LaNbPO [P4/nmm], (100) surface, 10.0 Å film / hybrid DFT (HSE06) (remark: doubtful: it includes the strain energy of another functional's geometry) / surface energy: 1.4 J/m²
hexagonal GeSi2Ti6 [P-62m, #189], (10-10) surface, slab thickness = 5.9 Å / DFT (PBEsol) / surface energy: 2.6 J/m²
Sr2IrZn [R3m], (11-20) surface, 19.5 Å film / MACE-MPA-0 (machine-learned potential) / surface energy: 0.6 J/m²
rhombohedral Co3Hf2Sc2 [R-3m, #166], (10-11) surface, slab thickness = 11.2 Å / PET-OMat-S (machine-learned potential) / surface energy: 1.5 J/m²
orthorhombic perovskite AlO3Sc, (100) surface, slab thickness = 10.4 Å / SevenNet-0 (machine-learned potential) / surface energy: 1.4 J/m²
hexagonal MoN2V [P-6m2, #187], (11-20) surface, slab thickness = 5.6 Å / r²SCAN+D3(BJ)-ATM / surface energy: 3.1 J/m²
rhombohedral La3MgZn4 [R-3m, #166], (10-10) surface, slab thickness = 4.4 Å / DFT (r2SCAN) / surface energy: 1.0 J/m²
monoclinic Ge4Ta3Zr2 [P2_1/c, #14], (010) surface, slab thickness = 13.9 Å / PET-OMAD-S (machine-learned potential) / surface energy: 2.2 J/m²
BaSr2O3 [Immm], (100) surface, 7.4 Å film / DFT (PBEsol) / surface energy: 1.0 J/m²
NpBr3 [P63/m], (0001) surface, 4.4 Å film / DFT (PBEsol) / surface energy: 0.1 J/m²
CdVO3 [Pnma], (100) surface, 14.3 Å film / r²SCAN+D3(BJ) / surface energy: 1.0 J/m²
MoRhPt [I4mm], (110) surface, 3.9 Å film / DFT (PBEsol) / surface energy: 2.8 J/m²
monoclinic AlAs4BGa2 [Cm, #8], (010) surface, slab thickness = 7.7 Å / hybrid DFT (HSE06) / surface energy: 0.6 J/m²
tetragonal Bi2HfMgNi2 [I-42d, #122], (110) surface, slab thickness = 8.7 Å / hybrid DFT (HSE06) (remark: doubtful: it includes the strain energy of another functional's geometry) / surface energy: 1.2 J/m²
orthorhombic PtSnTe [Pca2_1, #29], (100) surface, slab thickness = 13.0 Å / r²SCAN+SOC (remark: doubtful: it includes the strain energy of another functional's geometry) / surface energy: 0.9 J/m²
rhombohedral Cd3MgTe5Zn [R3m, #160], (11-20) surface, slab thickness = 9.0 Å / DFT (PBEsol) / surface energy: 0.3 J/m²